Al2O3 (R-3), +0.8% biaxial strain in the (0001) plane | PET-OMat-S+D3(BJ) (machine-learned potential) | strain-induced change in total energy 1.915 meV per atom | mean in-plane stress (negative in compression) 4.194 GPa
PdCrO2 (No. 12), biaxial ε_∥ = +3%, (001) plane | DFT-PBE | mean atomic volume 11.9 Å^3/atom
Au3Cu3Bi2 (No. 38) | PET-OMAD-S (machine-learned potential) | frequency of the lowest Γ-point optical mode (negative values denote imaginary frequencies) 27.74 cm-1
MnP-type PtSi, +3% axial strain in the [001] direction | revPBE | electronic density of states near the Fermi level (within about 0.2 eV) 0.280 states/eV per atom | strain-induced change in total energy 7.413 meV per atom | uniaxial stress σ (positive in tension) 4.636 GPa
Sc3GaAl2N6 (No. 156) | DFT-PBEsol (remark: doubtful) | directional harmonic mean hole mass ⟨1/m_h*⟩⁻¹ 0.727 m_0
Hf2TaS3Se3 (No. 156), -3.6% (0001) biaxial strain, out-of-plane dimension fixed | PBE+D3(BJ) | mean nearest-neighbour distance 2.533 angstrom | shortest Se nearest-neighbour distance 2.601 angstrom | longest Se–X distance (X = first-shell neighbor) 2.633 angstrom
MnSnH3 (No. 63) | DFT (LDA) (remark: doubtful: it relaxed to a cell whose proportions differ from the given one's by over 8%) | formation energy per atom 0.07 eV per atom
ordered Mg0.5Cd0.5S0.75Se0.25 (No. 65), biaxial ε_∥ = -1%, (010) plane | PET-OMAD-S (machine-learned potential) | frequency of the lowest Γ-point optical mode (negative values denote imaginary frequencies) 59.88 cm-1
SnGe2Se3 (No. 8) | DFT-PBE | mean atomic volume 25.4 Å^3/atom
ordered Sn0.25Ge0.75O2 (No. 12) | DFT (LDA) | calculated E_gap 1.47 eV
MgZn5O6 (R3), +1% biaxial strain in the (0001) plane | rigid-ion Morse (force field) | strain-induced change in total energy 1.195 meV per atom | mean in-plane stress (negative in compression) 1.592 GPa
YMn6Sn4Ge2 (No. 191) | PET-OMat-S (machine-learned potential) | formation energy per atom -0.26 eV per atom
Sr2Ni2O5 (No. 123) | DFT-PBE | ρ_calc 5.516 g/cm³ | mean nearest-neighbour distance 2.025 angstrom | a-axis length 5.558 angstrom | c-axis length 3.631 angstrom | average distance from the Ni site to the atoms in its nearest-neighbour shell 1.935 angstrom
Sn2Si2CGe3 (R3m), -3% biaxial strain in the (0001) plane, other dimensions held | PET-MAD-S 1.6 (machine-learned potential) | strain-induced change in total energy 22.77 meV per atom | mean in-plane stress (negative in compression) -6.055 GPa
WCu (P4/nmm), +1.6% biaxial strain in the (100) plane | PW91 | electronic density of states near the Fermi level (within about 0.2 eV) 0.575 states/eV per atom | average Fermi velocity 3.788 10⁵ m/s
RuAl2 (I4/mmm) | DFT-PBE | mean atomic volume 14.1 Å^3/atom